First-principles data

| crystal | symmetry | system | method | result |
|---|---|---|---|---|
| BaTiO3 | Amm2 | -2.4% uniaxial strain along [100], other dimensions held | PET-MAD-S 1.6 (machine-learned potential) | energy relative to the unstrained cell 6.931 meV/atom; uniaxial stress, positive in tension -7.358 GPa |
| 1T-SnSe2 | P-3m1 | -1.5% biaxial strain in the (0001) plane | PBE+D3(BJ) | energy relative to the unstrained cell 4.233 meV/atom; mean in-plane stress, positive in tension -1.805 GPa |
| orthorhombic ReWO₆ | No. 51 | - | HSE | calculated band gap 0.00 eV |
| rhombohedral AuCuO₂ | No. 166 | - | GGA-PBEsol | density 8.499 g/cm³; mean distance to the nearest neighbour 1.901 Å; lattice constant a 3.497 Å; lattice constant c 16.18 Å; mean distance from the Au site to its 6 nearest neighbours 2.210 Å |